Calculated properties

When the reaction O-GaEt2* + H2O2 → O-GaEt(OOH)* + C2H6 (co-reactant's ligand exchange; following O-H* + GaEt3 → O-GaEt2* + C2H6; the grafted Ga is bonded to one O and one OH of the surface) on low-cristobalite SiO2(101) carrying 4.9 single (Q³) SiOH groups per 100 Å² (slab area 1.63 nm² per cell) is calculated with HSE06-D3(BJ)//r2SCAN+rVV10 (remark: not checked against measurements; includes a rearrangement of the surface), the E_ads before reaction (negative = bound) is -0.79 eV. When the etch step (*Ge)2GeBr2 + Br(g) → (*Ge)GeBr3 + *Ge• (Br• breaking the Ge-Ge back bond; once the site has reacted with 1 HBr) on Ge(100)-(2×1), with one H on each dimer atom (1.28 nm² cell) is calculated with r2SCAN+rVV10 (remark: not checked against measurements; its electronic state is in doubt; the radical is already chemically bound; without the halogen atom's spin-orbit coupling), the reactant adsorption energy before reaction (negative means binding) is -1.15 eV. When the etch step (*Si)2SiI2 + I(g) → (*Si)SiI3 + *Si• (I• breaking the Si-Si back bond; once the site has reacted with 1 HI) on Si(111) covered by 1 ML H (one per top Si atom) (1.15 nm^2 surface supercell) is calculated with rev-vdW-DF2//r2SCAN+rVV10 (remark: not checked against measurements; without the halogen atom's spin-orbit coupling), the reactant adsorption energy before reaction (negative means binding) is -0.70 eV.